We ran r2SCAN+U on Na-ordered gamma-NaCo2O4 and found that its total magnetic moment per atom is 0.0 μB/atom.

We ran r2SCAN+U on barium manganese ruthenium oxide (Ba5Mn3Ru2O15) (space group #166) and found that its formation energy per atom is -2.4 eV per atom.

We ran r2SCAN+rVV10 on platinum vanadium oxide (Pt2VO7) (space group #2) (nonmagnetic calculation) and found that its ρ_calc is 8.81 g/cm^3, its atomisation energy per atom is 4.93 eV per atom and its electronic density of states at the Fermi level N(E_F) is 0.529 per eV per atom.

We ran hybrid DFT (HSE06) on tripotassium vanadate (space group #121) and found that its theoretical bandgap is 5.5 eV.

When barium nickel palladium oxide (Ba2NiPdO5) (space group #12) is calculated with r2SCAN+U, the mean atomic volume is 15 Å³/atom.

We ran r2SCAN+U on Ni2WO4(O2) (space group #7) and found that its maximum local magnetic moment is 1.71 μB, its saturation magnetisation μ_0M_s is 0.00 T and its energy by which FM order is favored over the best competing order is -13 meV per magnetic atom.

When the (0001) surface of Pd3Sn2S2 (space group R-3m) is calculated with r2SCAN+rVV10, the vacuum work function is 4.9 eV.

When titanium niobium carbide (Ti2Nb3C) (space group #2) is calculated with DFT (r2SCAN), the formation energy per atom is -0.3 eV per atom.

We ran DFT (r2SCAN) on AgScMoO5 (space group Pnma) and found that its formation energy per atom is -2.3 eV per atom.

We ran DFT (r2SCAN) on Be12Sb4O21 (space group #44) and found that its ρ_calc is 4.54 g/cm^3, its E_hull (compound itself excluded from the hull) is 12 meV/atom and its atomisation energy per atom is 5.53 eV per atom.

We ran DFT (r2SCAN) on strontium indium ruthenium oxide (SrInRuO5) (space group #69) and found that its formation energy per atom is -1.7 eV per atom.

We ran DFT (r2SCAN) on CoMnO3 (space group R-3) and found that its ρ_calc is 5.67 g/cm^3, its E_hull (compound itself excluded from the hull) is -5 meV/atom and its atomisation energy per atom is 5.02 eV per atom.